First-principles data

Cleavage fracture on a (100) plane decorated with Sn_Mo substitutional defects in cubic Mo (space group Im3̄m, No. 229) (tin sheet concentration 2.52/nm², equivalent to 1 in every 4 primitive planar cells, neutral supercell, split at an interlayer distance of 1.58 Å) was studied in r2SCAN+rVV10 on r2SCAN geometries (remark: the same calculation in r2SCAN missed its lab check; r2SCAN probably overstates the clean faces' magnetism), where its change in relaxed work of separation per Sn atom (bulk-to-surface segregation energy, negative if embrittling) equals -2.94 eV and its change in relaxed work of separation ΔW_sep/W_sep,0 relative to the pure crystal equals -15.8 %.